At the DFT-r2SCAN level, O11Rb2V4 (P2) shows a calculated minimum direct energy gap of 2.72 eV.